Simulation summary

an O vacancy in amorphous InGaZnO4 (cooled at 3 K/ps), mean over samples by r2SCAN (remark: a learned potential made the glass; not checked against measurements) -> minimax barrier for long-range diffusion starting at the lowest-energy site, charge state +2 1.56 eV
amorphous In2O3 with an O vacancy, model 2 (180 atoms/cell) by r2SCAN (remark: a learned potential made the glass; not checked against measurements; corrected for the glass's own relaxation) -> minimax barrier for long-range diffusion starting at the lowest-energy site, charge state +2 1.10 eV
H_i in a-Ga2O3, model 4 (180 atoms/cell) by HISS (remark: a learned potential made the glass; the activation energy is too high, to judge by measurements) -> minimax barrier for long-range diffusion starting at the lowest-energy site, charge state +1 1.52 eV
an O vacancy in amorphous In-Zn oxide (In:Zn = 2:1), 168-atom sample no. 5 by r2SCAN (remark: a learned potential made the glass; not checked against measurements; corrected for the glass's own relaxation) -> minimax barrier for long-range diffusion starting at the lowest-energy site, charge state +2 1.01 eV